Calculated properties

InSc3STe5 in Cm, #8; r2SCAN+rVV10; hole mass (harmonic mean over directions): 0.443 m_e; shear modulus (Hill average): 17.46 GPa; Young's modulus (Hill average): 43.27 GPa; Poisson's ratio (Hill average): 0.239